We ran DFT-r2SCAN on Y4Ir3Au intermetallic in P4/mmm, tetragonal and found that its hyperbolic window width is 0.00 eV and its average interband ε₂ between 800 and 2500 nm is 33. We ran DFT-r2SCAN on Y2ZnAl2 in C2/m and found that its shear modulus is 52.1 GPa, its elastic modulus is 126 GPa, its transverse contraction ratio is 0.21, its mass density is 4.43 g/cm³, its incompressibility K is 72.2 GPa and its universal anisotropy index (5G_V/G_R + K_V/K_R − 6) is 0.15. We ran DFT-r2SCAN on uranium tantalum oxide (UTa2O8) in C2/m, monoclinic and found that its formation energy per atom is -3.12 eV atom⁻¹. We ran DFT-r2SCAN on lanthanum zinc germanide (La5ZnGe2) in I4/mcm, tetragonal and found that its mean Bader atomic volume of lanthanum is 28.1 Å³, its mean Bader atomic volume of zinc is 33.7 Å³ and its mean Bader atomic volume of germanium is 30.4 Å³. When Sr2Pt4Ga3Sb in P-4m2 is calculated with DFT-r2SCAN, the 4d-projected local density of states at the Fermi level per eV per strontium atom is 0.27, the 5d-projected local density of states at the Fermi level per eV per platinum atom is 0.26, the 4s-projected local density of states at the Fermi level per eV per gallium atom is 0.083, the 4p-projected local density of states at the Fermi level per eV per gallium atom is 0.33, the 5s-projected local density of states at the Fermi level per eV per antimony atom is 0.034 and the 5p-projected local density of states at the Fermi level per eV per antimony atom is 0.34. We ran DFT-r2SCAN on Hf6Rh7Ga16 in Fm-3m and found that its Ga 4p PDOS per atom integrated over occupied states is 2.2 and its centroid of the occupied Ga 4p PDOS (E_F = 0) is -3.78 eV. When Cu2S2O7 in C2/c, monoclinic is calculated with r2SCAN shifted to the HSE06 gap, the refractive index n (λ → ∞) is 1.71, the electronic part of the relative permittivity (ε_el) is 2.92, the refractive index at 589 nm is 1.73, the long-wavelength Δn is 0.017, the Δn at 589 nm is 0.023 and the V-number is 37. We ran DFT-r2SCAN on fluorite-type GdH2 and found that its wavelength of the reflectance dip is 610 nm and its R at the reflectance dip is 16 %.